First-principles data

MACE-MPA-0 (machine-learned potential) predicts that InSn₂ (space group P2₁) has an average volume per atom of 28.1 Å³ per atom.
DFT-LDA gives InBi (space group P4/nmm) a Fermi velocity averaged over the Fermi surface of 6.266 10⁵ m/s.